Sb₂AlP₂As [I4/mmm, No. 139]; DFT-LDA (remark: doubtful); DOS near E_F (about ±0.2 eV): 0.212 states/eV per atom